r²SCAN ΔSCF on r²SCAN+rVV10 geometries predicts that an O atom (in O4Ru; bonded to Ru; one of 2 alike) of reacted RuO4 (turned into CH3O4Ru (with CH3 from the slab, on Si)) on amorphous SiO2 with 2.1 OSiMe3 and 2.1 OH per nm² (surface coverage 0.69 nm⁻²) (remark: not checked against measurements; one small patch, and a learned potential made the glass; the surface is metastable, as it has a lower form; other products may be lower) has an O 1s XPS chemical shift referenced to the O atom bonded to Ru in the free RuO4 molecule of -2.81 eV, an O 1s XPS shift due to initial-state effects, relative to Ru-bound O in RuO4 vapor of -1.49 eV and a final-state effect on the O 1s core-electron binding energy shift from O bonded to Ru in gaseous RuO4 of -1.32 eV.

HSE06 gives a Si dangling bond (backed by two Si and one O) near the interface of La-doped HfO2/SiO2 on Si(001) (0.5 Å into the Si from interface 1, the upper (001) face of Si against SiO2) (remark: one site in one model; this method failed its lab check) a thermodynamic transition level ε(+1/0) relative to the Si valence band maximum of 0.22 eV and a thermodynamic transition level ε(0/-1) relative to the Si valence band maximum of 1.12 eV.

transition-state theory on r²SCAN+rVV10 gives the reaction Si-CH3 + H2O → Si-OH + CH4 of one molecule with one Si-CH3 bond in hydrogenated amorphous silicon carbide (SiC:H) with 42% H (modelled as Si40C44H60) (at one 1.88 Å bond picked as typical, with the attacked Si bonded to 4 C, and the leaving C to 3 H and 1 Si at angles of 106°, 108° and 120° to the bond) (remark: not checked against measurements; the glass is a bond-switching model; may be several orders of magnitude too high; no tunnelling or back reaction) a log10(k/s⁻¹) at 25 °C, with the molecule already next to the bond of -27.0 and a log10 of the reaction rate per bond in s⁻¹ at 25 °C, in equilibrium with the gas at 1 bar of -30.7.

ωB97M-V//r²SCAN+rVV10 predicts that the etch reaction YF3(s) + 2 HCl(g) → YFCl2(g) + 2 HF(g) of crystalline YF3 [Pnma] (remark: only r2SCAN+rVV10 has a lab check's verdict) has an overall reaction energy per atom removed of 4.85 eV.